First-principles data

With r2SCAN+rVV10, we obtain for wurtzite ZnO with Mg on 66.7% of the cation sites ((0001) film at -3% biaxial strain, one quasi-random Mg32Zn16O48 cell, single domain) a clamped-ion piezoelectric constant e33 of -0.38 C/m², an internal-strain part of the piezoelectric constant e33 of 1.53 C/m² and a clamped-ion elastic constant C33 of 321 GPa. Calculations on Al0.67Sc0.33N (wurtzite), La content 4.17% of cation sites (zero external stress, random alloy modelled by one Al30Sc16La2N48 SQS, no domain walls) with r2SCAN (remark: not checked against measurements) yield a piezoelectric constant e33 of 2.38 C/m², a piezoelectric constant e31 of -0.66 C/m², a piezoelectric constant e15 of -0.32 C/m² and a piezoelectric constant e31,f of a clamped film of -2.08 C/m². With r2SCAN, we obtain for a Ga atom (bonded to 5 O at 1.87 to 2.14 Å) in In-Ga-Zn oxide (amorphous, 2:2:1 metal atomic ratio) (quenched sample no. 6, free of defects) (remark: such values missed their lab check; a learned potential made the glass) a quadrupole coupling C_Q of ⁷¹Ga of -11.2 MHz and a field-gradient asymmetry η of 0.33. Calculations on Ni substituting for Al at the (111) superlattice intrinsic stacking fault (SISF) in scandium trialuminide (Pm-3m) (R = 1/3[-1-12]) with RPBE on r2SCAN geometries (remark: not checked against measurements; the reference site may not be converged) yield a segregation energy (on the site nearest the fault plane, negative if bound) of -0.196 eV. Calculations on the gas-phase dissociative ionization e⁻ + Si(tBu)Cl3 → Si(tBu)Cl2 + Cl⁺ + 2 e⁻ with ωB97M-V//ωB97X-D3(BJ) (remark: not checked against measurements) yield a thermochemical threshold energy at 0 K of 17.87 eV. With rev-vdW-DF2, we obtain for the reaction NH* → H* + N* on Al/Ni-terminated NiAl(110) precovered with 10.7 O per nm² (cell cross-section 0.94 nm^2) (remark: not checked against measurements; the surface itself rearranges; the layer rearranges into a higher form than its reference, and a lower one may exist) a reaction energy (each species adsorbed separately) of 0.05 eV. With PBEsol ΔSCF on r2SCAN+rVV10 geometries, we obtain for a Se atom (bonded to Si and 2 Ni of the surface) of reacted H2Se (split into Se (on Ni and Si) and 2 × H (on Si)) on clean NiSi(010) (Pnma setting, b the shortest axis) (coverage 0.89 × 10¹⁴ cm⁻²) (remark: not checked against measurements; the thin slab distorts; the surface is metastable, as it has a lower form; other products may be lower) a core-level Se 3d5/2 binding-energy shift (relative to Se bonded to 2 H in gaseous H2Se, after adding the adsorbate-free surface's work function) of -3.85 eV. Calculations on the point defect Be_Si in 4H-carborundum (4H, hexagonal silicon site, -2 charge state, defect density 1e20 cm⁻³, electron-phonon scattering neglected) with r2SCAN + T-matrix and Boltzmann transport (remark: this method missed its lab check on dopants that give free carriers; the defect's scattering is probably a little low; the change in the bonds probably reaches beyond the atoms calculated) yield a mean phonon-defect scattering rate (2 THz) of 0.056 ns⁻¹, a mean phonon-defect scattering rate (3 THz) of 0.27 ns⁻¹, a mean phonon-defect scattering rate (4 THz) of 0.80 ns⁻¹, a mean phonon-defect scattering rate (6 THz) of 4.1 ns⁻¹, a mean phonon-defect scattering rate (8 THz) of 19 ns⁻¹ and a mean phonon-defect scattering rate (12 THz) of 77 ns⁻¹. With HSE06 ΔSCF on r2SCAN geometries, we obtain for an In atom (neighbours O at 2.05, 2.13, 2.22 and 2.30 Å; H at 1.89 Å; nearest metal Ga at 2.95 Å; 1.89 Å from the defect) at an O vacancy holding one H (charge +1; as H on metal; the missing O was bonded to 2 In and 1 Zn; nearest metals In at 2.1 Å, In at 2.1 Å, Zn at 2.2 Å, In at 3.2 Å and Zn at 3.2 Å) in In-Ga-Zn oxide (amorphous, 5:1:3 metal atomic ratio) (remark: not checked against measurements; a learned potential made the glass; without the cell's charged background, about 0.2 eV higher per unit of positive charge) a core-level In 3d binding-energy shift (relative to its element's mean in the defect-free film) of 0.86 eV. Calculations on SiHCl2* → SiCl2* + H* on Rh(211) with harmonic transition-state theory on RPBE//rev-vdW-DF2 (remark: the saddle is mainly another motion than the bond's breaking) yield a log10 of the forward rate constant in s⁻¹ (200 °C) of 9.6, a log10 of the forward rate constant in s⁻¹ (300 °C) of 10.1, a log10 of the forward rate constant in s⁻¹ (400 °C) of 10.5 and a log10 of the backward rate constant in s⁻¹ (300 °C, per site at unit coverages) of 3.3. Calculations on the reaction Ti(C2H5)F3* + H* → TiF3* + C2H6* on Al-terminated γ-TiAl(110) with harmonic transition-state theory on r2SCAN+rVV10//rev-vdW-DF2 (remark: the same calculation in rev-vdW-DF2 missed its lab check on barriers; a much lower path may exist; the slab's lower magnetic state isn't used) yield a log10 of the forward rate constant in s⁻¹ (200 °C, per site at unit coverages) of -0.2, a log10 of the forward rate constant in s⁻¹ (300 °C, per site at unit coverages) of 2.2 and a log10 of the forward rate constant in s⁻¹ (400 °C, per site at unit coverages) of 4.0. Calculations on the metathesis reaction Al(CH3)2Cl + BH3 → AlH(CH3)2 + BH2Cl in the gas phase with PW6B95-D3(BJ)//ωB97X-D3(BJ) (remark: not checked against measurements) yield a reaction enthalpy at 298 K of 70.7 kJ/mol. Calculations on an unsupported 8-cation-layer (101) slab cleaved from ferroelectric o-Hf0.5Zr0.5O2 (Pca21) (polar axis along c, alternating Hf and Zr planes, 4 H2O adsorbed on each surface and 1 H⁺ transferred from the positive to the negative surface per 37 Å² cell) with r2SCAN+rVV10 (remark: not checked against measurements; some molecules are loosely bound and turn easily; sensitive to the arrangement of H) yield a vacuum level at the polarization's positive face minus that at its negative face of 1.33 eV and a change in ionisation energy from the bare film (from the bulk band edge, mean of both faces) of -1.03 eV. Calculations on an O atom (neighbours Ga at 1.89 Å (which has 4 O), Zn at 2.03 Å (4 O), Ga at 2.15 Å (5 O), In at 2.17 Å (5 O)) in amorphous In-Ga-Zn oxide (In:Ga:Zn = 1:1:4) (defect-free, quenched sample 3, 1 eV broadening, energy scale calibrated to ZnO's measured peak) with r2SCAN with a full core hole (remark: not checked against measurements; a learned potential made the glass) yield a peak cross-section of the O K-edge absorption (1st of 4 peaks) of 1.15 Mb, a peak cross-section of the O K-edge absorption (2nd of 4 peaks) of 0.87 Mb, a peak cross-section of the O K-edge absorption (3rd of 4 peaks) of 0.68 Mb and a peak cross-section of the O K-edge absorption (4th of 4 peaks) of 0.43 Mb. Calculations on gaseous SiMe(NMe2)3 (name: tris(dimethylamino)(methyl)silane) with r2SCAN-D4//ωB97X-D3(BJ) (remark: not checked against measurements) yield a vertical ionization energy of 7.14 eV and an adiabatic ionization energy of 6.76 eV. Calculations on the ligand exchange reaction [Ni(NH3)5(H2O)]²⁺ + NH3 → [Ni(NH3)6]²⁺ + H2O in water with ωB97M-V/C-PCM//B3LYP-D4 with no outer waters (remark: the same calculation in ωB97M-V/SMD missed its lab check) yield a log10 of the binding constant at 25 °C of 1.5. Calculations on the dissociative attachment of a free electron to SnCl3(NCO) (gas phase, products SnCl2(NCO)⁻ and Cl) with r2SCAN-D4//ωB97X-D3(BJ) (remark: not checked against measurements) yield a thermochemical threshold energy at 0 K of -0.57 eV. With rev-vdW-DF2, we obtain for an ordered monolayer of the alkyne C6H10 (R-C≡CH → RCC* + ½ H2, R = butyl) on bare Ru(0001) (3.97 molecules per nm², 1 per cell) (remark: this kind of calculation missed its lab check) a monolayer thickness (from the uncoated surface's top atom to the molecules', not counting H) of 5.6 Å. With r2SCAN on HSE06 geometries, we obtain for the point defect O_i in quartz (silicon dioxide) (P3_221) (charge -1, spin 1/2, about C1 symmetry, nucleus: O with 2 Si at 1.69 to 1.80 Å, part of the defect, 1.98 Å from the atom with the most spin) (remark: the sign means little, as η is near 1) a quadrupole coupling eQVzz/h of ¹⁷O of 6.00 MHz. Calculations on an isolated neutral Ga–Tc atom pair (Tc → Ga (at rest), vs. E_lab, classical scattering on the repulsive part of V(r), lowest state found) with scalar-relativistic r2SCAN (remark: not checked against measurements) yield a nuclear stopping cross section (at 240 eV) of 495 eV Å², a nuclear stopping cross section (at 721 eV) of 924 eV Å², a nuclear stopping cross section (at 2404 eV) of 1680 eV Å² and a nuclear stopping cross section (at 7213 eV) of 2750 eV Å². With PBE0-D3(BJ) on r2SCAN+rVV10 geometries, we obtain for the reaction Ti-O + H2O → Ti-OH + H-O of one molecule with one Ti-O bond in TiO2 with an amorphous structure (minimum from a search over such bonds) (remark: the same calculation in r2SCAN+rVV10 missed its lab check on reaction energies; a learned potential made the glass; the search is unsure in glasses with a metal; the attacked bond doesn't fully break) a reaction energy (from the free gas and the empty glass, negative if favourable) of -0.76 eV. Calculations on the cleavage of the Si–H bond in the silicon cluster model SiH2(SiH3)–H by HF in aqueous solution (adduct-free direct pathway, 1 M etchant, 3 added explicit waters) with r2SCAN-D4/SMD//B3LYP-D4 (remark: this method missed its lab check; the change with temperature is unreliable) yield a log10 of the Eyring rate per bond in s⁻¹ (80 °C, 1 mol/L of etchant) of 0.3. With B2GP-PLYP-D3(BJ)//ωB97X-D3(BJ), we obtain for the gas-phase dissociative ionization e⁻ + MgEtCl → MgEt + Cl⁺ + 2 e⁻ (remark: not checked against measurements) a thermochemical threshold energy at 0 K of 17.70 eV. With transition-state theory with Eckart tunneling on r2SCAN-D4//ωB97X-D3(BJ), we obtain for the reaction in which gaseous MoF6 and Al(N(CH3)2)3 swap ligands to produce gaseous Mo(N(CH3)2)F5 and Al(N(CH3)2)2F (remark: not checked against measurements; overstated, as the saddle lies below the reactants) a log10 of the rate constant in cm³ molecule⁻¹ s⁻¹ (100 °C, high-pressure limit) of -9.7, a log10 of the rate constant in cm³ molecule⁻¹ s⁻¹ (200 °C, high-pressure limit) of -9.9, a log10 of the rate constant in cm³ molecule⁻¹ s⁻¹ (300 °C, high-pressure limit) of -10.4 and a log10 of the rate constant in cm³ molecule⁻¹ s⁻¹ (400 °C, high-pressure limit) of -11.0.